[DD-PBE0 on HSE06 geometries] BN (F-43m), Mg on B's site next to Mg on B's site, charge 0, spin 1, about C2v symmetry, nucleus: B with 4 N at 1.50 to 1.63 Å, 3.44 Å from the atom with the most spin, mean of 2 alike (remark: probably depends on the cell's size): ¹¹B isotropic HFCC = -5.59 MHz, dipolar hyperfine coupling T of ¹¹B (A∥ = a_iso + 2T) = 0.43 MHz, e²qQ/h for ¹¹B = -0.69 MHz, net unpaired spin inside the atomic Voronoi polyhedron = -0.001 electrons
[r2SCAN on HSE06 geometries] aluminium nitride, complex formed by a substitutional B impurity at the Al site and a substitutional B impurity at the Al site, charge -1, spin 1/2, about C1 symmetry, nucleus: B with 4 N at 1.52 to 1.72 Å, part of the defect, 3.79 Å from the atom with the most spin (remark: this charge is never the stable one; in a test radical the isotropic part was over 25% off the all-electron value): ¹¹B isotropic HFCC = -0.21 MHz, dipolar hyperfine coupling T of ¹¹B (A∥ = a_iso + 2T) = 0.26 MHz